Computed values

We ran r2SCAN on r2SCAN+rVV10 geometries on an isolated slab with 5 metal-atom layers built from bulk Fm-3m ZrO₂ in the (100) orientation (no adsorbates, symmetry imposed) (remark: not checked against measurements; keeps its phase only while its symmetry is held) and found that its surface formation energy (mean of both faces) is 1.75 J/m2, its energy difference E − Em (m: bulk monoclinic P21/c phase) is 732.9 meV per cation and its absolute value of the vacuum-level discontinuity across the film is 0.00 eV.